Calculated properties

Ir2In2B in Immm, at 3 GPa by HSE12 -> volume 15.4 Å³ per atom